Calculated properties

[PBE+D4] trigonal Mg3Zn5S7Se (P3m1), (11-20)-plane biaxial strain: +2%: calculated band gap = 1.46 eV
[r²SCAN] trigonal PbSi7C8 (P3m1): calculated band gap = 0.16 eV
[HSE03] tetragonal BiPS4 (I-4), with the lattice vectors of InPS4: calculated band gap = 0.74 eV
[PBEsol] orthorhombic RhCo2Ni (Pmm2), [010] axis strained uniaxially by -1.2%: calculated band gap = 0.00 eV
[PBE] orthorhombic PtGa4 (Fmmm): calculated band gap = 0.00 eV
[HSE06@PBE] TlGaSe2, sheet: calculated band gap = 1.56 eV
[r²SCAN] tetragonal HfO2 (I41/amd), with the lattice vectors of TiO2: calculated band gap = 5.04 eV; vs experiment: HfO2 (phase not stated): band gap 5.6 eV (approximate, gate dielectric)
[PBE0] tetragonal CsRbNaScF6 (P42/mmc): calculated band gap = 10.21 eV